DFT results

Calculations on Al$_{6}$Cu$_{3}$Rh in #156 with DFT-PBEsol yield a bulk modulus of 125 GPa. With DFT-PBEsol, we obtain for Co$_{4}$Ga$_{3}$Mo in #123 a bulk modulus of 221 GPa.